Simulation summary

[HSE06 ΔSCF on r2SCAN geometries] diamond cubic silicon in Fd-3m, cubic, substitutional Ge impurity adjacent to a substitutional S impurity, charge +2, atom: S with 3 Si at 2.39 to 2.40 Å and 1 Ge at 2.59 Å, part of the defect (remark: such values missed their lab check, which had only other elements; one k-point can split like atoms by about 0.3 eV; less sure, as charge may have moved towards the hole): S 2p core-level binding energy shift relative to substitutional S on the Si site in charge state 0 = 1.34 eV
[transition-state theory on r2SCAN+rVV10] amorphous SiO2 with 4.1 OH per nm², reaction [CHO2]* + HfCl4 → Cl* + [CHO2]HfCl3 at a full inhibitor layer of HCOOH (bound by HCOOH + OH* → CHO2* + H2O; 4.1 per nm²), 1.45 nm² cell, gas at 10 Pa (remark: not checked against measurements; from a constrained structure, not a true saddle; one patch of a glass that a learned potential made; the slab has a lower form; with estimated vibrations): log10 of net reaction events per site per second at 150 °C, disregarding competing reactions = -3.0, log10 of net reaction events per site per second at 250 °C, disregarding competing reactions = -1.3, log10 of net reaction events per site per second at 350 °C, disregarding competing reactions = -1.2
[r2SCAN+rVV10] hydroxylated (-111) face of monoclinic-phase HfO2 with singly coordinated OH at 2.3 nm⁻² and bridging OH at 2.3 nm⁻², band of the bend of OH bonded to two Hf (the lower in wavenumber of 2 such; 2 modes per cell) at the reacting site before the step O-H* + Hf(OMe)4 → O-Hf(OMe)3* + MeOH, 1.3 nm² cell (remark: such values missed their lab check in r2SCAN+rVV10): harmonic band position averaged over modes with intensities as weights = 936 cm⁻¹, harmonic frequency ω of the deuterated analog (D for H) = 679 cm⁻¹
[r2SCAN+rVV10 on rev-vdW-DF2 geometries] clean W(110), ordered monolayer of the thiol C11H22S (R-SH → RS* + ½ H2, R = undec-10-enyl), 4.72 molecules per nm², 1 per cell (remark: this kind of calculation missed its lab check; such changes were mostly too negative): work-function modification Δϕ due to the coating = -2.00 eV
[rev-vdW-DF2] HCOOH adsorbed on Ru(0001), with a quarter layer of O in hcp hollows (2×2), coverage 0.99 per nm², intact: closest bonding distance of adsorbate O to surface Ru = 2.16 Å
[HSE06 on r2SCAN geometries] glassy InGaZnO4, O atom (bonded to 2 In, 1 Ga and 1 Zn; 3.56 Å from the defect) at interstitial H (charge -1; as a hydroxyl; nearest metals In at 2.6 Å, Zn at 2.6 Å, Ga at 2.7 Å, In at 2.7 Å and In at 2.7 Å) (remark: such values missed their lab check; a learned potential made the glass; metals trap two of the electrons, and in HSE06 such forms are almost never as stable as charge +1): oxygen-17 quadrupolar coupling C_Q = 1.81 MHz
[ωB97M-V/SMD//B3LYP-D4] the aqueous cleavage of the W-O bond of WO2(OH)-OWO2OH (a cluster model of WO3) by HBr, 3 further explicit waters, etchant at 1 mol/L, its parts already together, a path on which the metal first binds the new group (remark: this method missed its lab check; includes the metal's uptake of water; the metal may hold too few waters; forms with a further bridge, which can be much lower, were left out): relative Gibbs energy of the pre-reactive complex (25 °C, separated reactants as zero) = -17.9 kJ mol⁻¹, ΔG of TS1 for W-Br bond formation at 25 °C with respect to the separate reactants = 25.4 kJ mol⁻¹, G_rel of the intermediate after coordination of a new non-water ligand to the metal and before bond cleavage (25 °C, reference: separated reactants) = -20.1 kJ mol⁻¹, Gibbs energy at 25 °C of the second transition state, where the tungsten–oxygen bond breaks, referenced to infinitely separated reactants = 13.5 kJ mol⁻¹, product-complex free energy at 25 °C, referenced to the free reactants = -7.2 kJ mol⁻¹
[r2SCAN+rVV10] unsupported 4-cation-layer slab model of the rutile (P42/mnm) SnO2 (110) surface, at +2% biaxial strain, bare (remark: not checked against measurements): average metal–oxygen bond distance for surface O bonded to 2 cations = 1.99 Å, average Bader charge of surface O_2c = -1.19 e, average metal–oxygen bond distance for surface O bonded to 3 cations = 2.11 Å, average Bader charge of surface O_3c = -1.24 e